First-principles data

Compound	Case	Method	Remark	Result
free-standing HfO2 slab (parent phase: polar orthorhombic Pca21, orientation: (100), cation layers: 6)	ε_biaxial = +3%, bare slab, polar axis ∥ [001]	r²SCAN+rVV10	this method missed its lab check; it may have no barrier to the lower form; only metastable	change from the bulk in the spacing between cation layers 1 and 2 (counted from the surface, mean of both faces) 6.4 %; change from the bulk in the spacing between cation layers 2 and 3 (counted from the surface, mean of both faces) 0.7 %; change from the bulk in the spacing between cation layers 3 and 4 (counted from the surface, mean of both faces) 1.5 %
Hf0.5Zr0.5O2 (orthorhombic, (100) orientation) on Al2O3 (amorphous)	mean line of the regular O atoms inside the amorphous Al2O3 in a stack	r²SCAN ΔSCF on HSE06 geometries	one small model of the interface; the alloy is an ordered stand-in; includes this model's interface dipole	core-level O 1s binding energy (from the valence band maximum of orthorhombic Hf0.5Zr0.5O2, calibrated to one measured line) 528.93 eV